Calculated properties

The recoil ejection of HfF from the surface of reconstruction of clean monoclinic HfO2(001) in which 2 F were then put in place of O at 11.4 per nm² (outward-normal kick to the whole HfF group incl. shared ligands, 3 Hf-O, 3 Hf-F and 1 F-Hf bonds to the surface, Hf 1.41 Å below the highest atom, 1.06 nm² cell, 0 K) was studied in r²SCAN, where its mean length of its Hf–O bonds with the surface prior to the kick equals 2.04 Å, its mean length of its Hf–F bonds with the surface prior to the kick equals 2.14 Å, its F–Hf distance (bond to the surface, before recoil) equals 2.10 Å, its pre-kick Hf-F bond length in the group equals 2.08 Å, its initial net Bader charge of the group equals 2.00 e and its pre-recoil Bader charge Q_B of the Hf that receives the kick equals 2.72 e.